amorphous oxide of Ga and Zn in the atomic ratio 2:1, interstitial H (charge +1) by r2SCAN meta-GGA (remark: not checked against measurements; a learned potential made the glass; without the cell's charged background, about 0.2 eV higher per unit of positive charge; with the core hole its sign may differ; some sites include a lasting rearrangement of the glass) => defect-induced change in the average initial-state 1s binding energy of the same non-hydroxyl oxygen atoms within 4 Å of the defect (mean across 32 sites) 0.10 eV, initial-state O 1s ⟨E_B(with defect) − E_B(without defect)⟩ over the same non-OH O atoms within 4 Å of the defect (minimum of 32 sites) -0.12 eV, initial-state chemical shift of the O 1s binding energy (average for O up to 4 Å from the defect, OH groups excluded, relative to their own defect-free values, upper end of the range over 32 sites) 0.24 eV
freestanding HfO₂ membrane with (112) faces and 8 cation layers, derived from the tetragonal P42/nmc polymorph, indexed on a 3.6 × 3.6 × 5.2 Å cell, with 3 NH3 taken up on each face per 36 Å² cell by r2SCAN+rVV10 (remark: not checked against measurements; the film left that phase as it relaxed, and what it became depends on the search) => slab energy in excess of the bulk crystal and free NH₃ at 0 K, divided by the total area of both surfaces 0.045 J m-2
gaseous Sr(O2CH)2, name: bis(formato)strontium by binary-encounter-Bethe (BEB) theory on Hartree-Fock orbitals with an ωB97M-V threshold (remark: not checked against measurements) => σ_ion (total, electron impact, 12 eV) 0.112 Å², σ_ion (total, electron impact, 15 eV) 1.02 Å²
α-cristobalite SiO2(101) with 4.9 single silanols per nm², band of the Si-O stretch of O bonded to Hf and Si (mixed with the Hf-O stretch of O bonded to Hf and Si; one mode per cell) at the reacting site before the step O-HfCl3* + iPrOH → O-HfCl2(OiPr)* + HCl (earlier: HfCl4 binds at O-H and loses Cl as HCl), 1.6 nm² cell by rev-vdW-DF2 (remark: such values missed their lab check in r2SCAN+rVV10) => harmonic frequency 998 1/cm
aqueous conversion of [Pt(C2H4NO2)(OH)(H2O)] (square planar, singlet, ligand bound by 1 amine N and 1 carboxyl O) to [Pt(C2H4NO2)(OH)(H2O)2] (square planar, singlet, ligand bound by 1 amine N), balanced by liquid water; ligand, in any protonation state: glycinate by ωB97M-V/SMD//B3LYP-D4 with no outer waters (remark: not checked against measurements) => ΔG° at 25 °C 37.6 kJ/mol
rutile GeO2 in P42/mnm, Co on Ge's site, charge 0, spin 1/2, about D2h symmetry, nucleus: O with 3 Ge at 1.87 to 1.91 Å, 3.35 Å from the atom with the most spin, mean of 4 alike by PBEsol on HSE06 geometries => ¹⁷O Fermi contact term -0.33 MHz, axial component of the ¹⁷O hyperfine tensor, (A∥ − A_iso)/2 -1.05 MHz, e²qQ/h for ¹⁷O 7.77 MHz, site spin magnetisation (Voronoi-cell integration) 0.004 electrons
fluorinated wurtzite ZnO(101̄0) (F coverage 11.9 nm⁻²), surface O atom (bonded to H and 3 Zn; donating an H bond to Br; 1.8 Å below the adsorbate-free surface's top heavy atom) beside reacted HBr (split into Br (on Zn) and H (on O)), coverage 0.75 per nm² by PBEsol ΔSCF on r2SCAN+rVV10 geometries (remark: its lab check passed, but had no case like this; the surface is metastable, as it has a lower form; other products may be lower) => binding energy E_b of the oxygen 1s level with respect to the vacuum level of the surface without adsorbates (calibrated to one measured line) 538.70 eV, oxygen 1s core-electron binding energy shift (ΔCEBE) from the same level in the substrate 1.51 eV
monoclinic ZrO2 in P21/c, Ca on Zr's site next to Ti on Zr's site, charge -2 by r2SCAN meta-GGA => Bader atomic charge at a single O site (distance to defect centre: 3.1 Å) -1.30 e, Bader atomic charge at a single O site (distance to defect centre: 3.2 Å) -1.35 e, Bader atomic charge at a single O site (distance to defect centre: 3.3 Å) -1.32 e, Bader atomic charge at a single O site (distance to defect centre: 3.6 Å) -1.34 e, Bader atomic charge at a single O site (distance to defect centre: 3.9 Å) -1.35 e, Bader atomic charge at a single O site (distance to defect centre: 4.1 Å) -1.34 e
product complex of the gas-phase reaction Al(CH3CH(CH3)O)(CH3)2 + Si(OH)3(Si(OH)3) → Al(CH3CH(CH3)O)(Si(OH)3)(CH3) + Si(OH)3(CH3), singlet; second reactant: a molecular model of an oxygen vacancy, which is an Si-Si bond; surface modeled: silica by ωB97X-D3(BJ) => molar entropy at 298 K and 1 bar referenced to the isolated reactants -233.6 J/(mol K), length of the additional Al-O bond between the two reactants 1.93 Å, Mayer bond order of the additional Al–O bond between the two reactants 0.58, sum of Hirshfeld atomic charges Σq over the fragment from reactant 1 -0.10 e
cubic Si in Fd3̄m, substitutional W on the Si site at a perfect 60° dislocation, Burgers vector 1/2⟨110⟩, line along ⟨110⟩, glide plane (111), core structure: glide set, with a 5/7 ring and its core atoms paired along the line, one defect per 15.4 Å of line by HSE06 on r2SCAN geometries (remark: the same calculation in r2SCAN missed its lab check) => binding energy to the dislocation (positive = attractive) at a Fermi level 0.23 eV above the VBM 1.44 eV, binding energy to the dislocation (positive = attractive) at a Fermi level 0.73 eV above the VBM 1.11 eV
Si-terminated (0001) surface of 4H-SiC with one hydrogen atom adsorbed on each terminal Si, F atom (bonded to Si of the surface; accepting an H bond from F) of reacted F2 (split into F (on Si) and HF (with H from the slab, with no bond to the surface)), coverage 1.02 per nm² by r2SCAN on r2SCAN+rVV10 geometries (remark: other products may be lower) => ground-state partial charge on F from Bader analysis -0.86 e, Bader atomic charge q(F) in the core-hole final state, hole charge counted -0.05 e, number of electrons gained by the adsorbate on core-hole formation from Bader analysis, which overestimates the charge transfer 0.17
individual manganese atom adsorbed on the (111) surface of rhodium under an equibiaxial compressive strain of 1.5% by transition-state theory on RPBE with PBEsol's prefactor (remark: not checked against measurements) => adatom hop rate per path along the easy diffusion direction at 25 °C 3.7e+10 s⁻¹, adatom hop rate per path along the easy diffusion direction at 100 °C 8.3e+10 s⁻¹
hydroxylated β-Ga2O3(010), with 5.8 terminal OH and 5.8 bridging OH per nm², reaction O-H* + SiH2Cl2 → O-SiH2Cl* + HCl (first ligand exchange), 1.37 nm² cell by rev-vdW-DF2//r2SCAN+rVV10 (remark: not checked against measurements; includes a rearrangement of the surface; other bonds change too) => pre-reaction adsorption energy (negative = energetically favorable) -0.79 eV
(101̄0) surface of GaN with one NH₂ group on each outermost gallium atom and one hydrogen atom on each outermost nitrogen atom, reaction N-GaMe2* + NH3 + NH3 → N-GaMe(NH2)* + CH4 + NH3 (co-reactant's ligand exchange; following N-H* + GaMe3 → N-GaMe2* + CH4; the grafted Ga is bonded to one N and one NH2 of the surface), 0.99 nm² cell by RPBE//r2SCAN+rVV10 (remark: r2SCAN+rVV10 missed its lab check on barriers; a higher saddle may lie on the way; a lower path may exist) => intrinsic activation energy (adsorbed state to transition state) 1.78 eV, TS energy relative to isolated reactants 1.68 eV, reverse activation energy relative to the adsorbed products 2.30 eV
H₂O* → OH* + H* elementary reaction on Si-terminated IrSi ((011) facet, axes b < a < c) with an Si precoverage of 15.3 per nm², 1.57 nm² cell by harmonic transition-state theory on RPBE//rev-vdW-DF2 (remark: the layer is metastable) => log10 of the reactive sticking coefficient at 300 °C -3.4
magnesium oxide MgO, Ag_Mg, charge +1, spin 1, about Oh symmetry, nucleus: Ag with 6 O at 2.15 Å, part of the defect and with the most spin by DD-PBE0 on HSE06 geometries (remark: transition-metal guests' couplings missed their lab check; the orbital term is left out, and may be large) => axial component b of the ¹⁰⁷Ag hyperfine tensor (A_∥ = A_iso + 2b) 0.00 MHz